formula, symmetry, case, functional, remark, result
H diffusion along the Σ3 (110) twist grain boundary in bcc Mo, -, -, r2SCAN, this method missed its lab check, ΔE for moving the solute from its most stable bulk Mo site to the segregation site (negative = downhill) -0.56 eV
parallel heterobilayer of MgCl2 on HfS2 in the stacking midway between AbC AbC and AbC BcA, -, "sites lettered from the bottom, anions in capitals, strained to a common lattice", rev-vdW-DF2, not checked against measurements, "ΔE relative to AbC AbC stacking 14.85 meV per unit cell; van der Waals gap (distance between facing atomic planes) 3.177 angstrom; Δφ (electrostatic potential in vacuum, above minus below) 89.1 mV"
alpha-aluminium oxide, "R-3c, no. 167", "substitutional Co impurity at the Al site, net spin 2 μB at charge 0 and 3 μB at charge -1, in a metastable form at charge 0", HISS, a lower electronic state was found, mass-weighted structural difference ΔQ = (Σ mi ΔR_i²)^½ between charge states 0 and -1 1.67 amu^½ Å; maximum ionic displacement between the 0 and -1 charge states 0.16 angstrom
splitting of surface-bound SiBr2I2 into surface-bound SiBr2I and one iodine adatom on the molybdenum/silicon-terminated (110) face of tetragonal MoSi2, -, -, optB88-vdW//rev-vdW-DF2, not checked against measurements, ΔEr (each adsorbed species calculated separately) -0.66 eV
niobium monophosphide (NbP), "I41md, no. 109", "freestanding 1.09 nm thick membrane with (112) surface orientation, made, 10 atomic layers, unlike faces with the top one Nb-terminated, with 3.4 H atoms/nm² adsorbed in an ordered layer on the top face, 300 K, current along [1-10]", PBEsol on rescaled r2SCAN geometries, not checked against measurements; functionals differ widely on its moments, "width-normalized ballistic conductance 3.01 G₀/nm; area-normalized ballistic conductance 0.215 ×10¹⁵ S/m²; ballistic conductance per unit area normalised by its bulk value 2.99; conductivity normalised by its bulk value at the same constant τ 1.26; G_bal/G_bal,clean along the same crystal direction 0.817"
monoclinic ZrO2, P21/c, "Re on Zr's site, charge +3, atom: Zr with 7 O at 2.04 to 2.31 Å, 4.0 Å from the defect", r2SCAN ΔSCF, "such values missed their lab check, which had only other elements", Zr 3d binding energy shift with respect to the pristine bulk 0.68 eV; Zr 3d initial-state CLS vs. defect-free bulk 0.69 eV; screening contribution to the Zr 3d binding-energy shift with respect to the pristine crystal -0.01 eV
aqueous cleavage of the Si-O bond of Si(OH)3-OH by water (helped by F⁻), -, "3 further explicit waters, etchant at 1 mol/L, associative path", PBE0-D3(BJ)/SMD//B3LYP-D4, this method missed its lab check, free energy of the product complex with respect to the isolated reactants at 25 °C -0.3 kJ mol⁻¹
elementary step CCH2CHCC* + O* → CCHCHCC* + OH* on Ir(100), -, -, RPBE//rev-vdW-DF2, not checked against measurements, ΔEr (each adsorbed species calculated separately) -0.08 eV
reaction Cu(P(CH3)3)(Cp)* → Cu(P(CH3)3)* + (Cp)* on Al-terminated θ-CuAl2(001) precovered with 2.7 CH3CH(CH2)CH3 per nm², -, 1.83 nm² cell, rev-vdW-DF2, "the saddle has no imaginary mode on a rigid slab; the surface itself rearranges; the layer rearranges into a higher form than its reference, and a lower one may exist; the search may have missed a lower arrangement of the layer", "Cu-C separation at the saddle point for the dissociating bond 2.86 angstrom; q_ads(TS), net Bader charge -2.12 e; zero-point energy correction to the forward activation energy 0.00 eV"
decomposition of chemisorbed or physisorbed CH3NH2 to surface-bound CH2NH2 and H on Si/Ti-terminated Ti5Si3(0001), -, -, rev-vdW-DF2, not checked against measurements; the program warned about an electronic state, ΔEr (each adsorbed species calculated separately) -1.79 eV
"clean (001) surface of tetragonal, β-Mo2N-structured W2N", -, "ordered monolayer of the thiol C18H38S (R-SH → RS* + ½ H2, R = octadecyl)", optB88-vdW on rev-vdW-DF2 geometries, "not checked against measurements; the uncoated surface has a lower, rebuilt form; a small difference, which magnifies errors", "reaction energy ΔEr per molecule inserted into the monolayer (from 3.64 to 5.46 molecules/nm², negative if downhill) -4.1 eV"
amorphous phase of La2Si2O7, -, "one Kr atom, at one cell's bottleneck, in a ring of 5 La and 5 O atoms, centred 1.63 Å from the nearest atom of the undisturbed glass, closest contact Kr to O 2.67 Å", r2SCAN on r2SCAN+rVV10 geometries, "not checked against measurements; a learned potential made the glass; bonds of the glass change; a lower path may be missing; the top is approximate, as no saddle converged", "permeation barrier (highest point on the lowest-barrier path through the glass, relative to the free gas) 3.76 eV; overall diffusion barrier along the optimal minimum-energy path (MEP) through the glass, referenced to the lowest-energy site 3.43 eV"
alpha-PdCl2(110), -, "reaction Pd(en)* + 2 Cl* → Pd vacancy + PdCl2(en)(g) (en = ethylenediamine) at a top Pd atom (originally bonded to 4 Cl), 1.55 nm² cell", HSE06-D3(BJ)//r2SCAN+rVV10, not checked against measurements, etch product desorption energy 3.88 eV
"hydroxylated rutile SnO2(110), with 4.7 terminal OH and 4.7 bridging OH per nm²", -, "ordered monolayer of the aminosilane C8H21NSi (O-H* + R-SiMe2(NMe2) → O-SiMe2R* + HNMe2, R = butyl), 2.33 molecules per nm², 1 per cell", rev-vdW-DF2, this kind of calculation missed its lab check; sensitive to the slab's thickness, "SAM thickness (uncoated surface's top atom to molecules' top atom, H atoms excluded) 5.4 angstrom"
Rh(acac)(cod) adsorbed on Rh(111) precovered with 7.6 O per nm², -, "1.57 nm² cell, acac: acetylacetonate, cod: 1,5-cyclooctadiene", RPBE//rev-vdW-DF2, "the same calculation in rev-vdW-DF2 missed its lab check on clean surfaces; the layer rearranges into a higher form than its reference, and a lower one may exist; the layer has a lower arrangement that the search missed; the search may have missed a lower arrangement of the layer", binding energy to the surface (negative if bound) 1.23 eV; weakening of adsorption relative to the clean surface (positive if weaker) 0.72 eV
1L-MoS2 after adsorption of 8.6 Cl/nm², -, 1.40 nm² cell, r2SCAN+rVV10, "a rebuilt layer, which a real surface needn't reach; from a provisional projection; its electronic state is in doubt", ⟨ICOHP⟩ of Cl–Mo bonds for an added Cl atom bound to 1 Mo with at least one of them over 0.6 Å higher than itself -5.03 eV; mean Cl–Mo bond index ICOBI for added Cl located more than 0.6 Å below the topmost of its 1 bonded Mo 0.99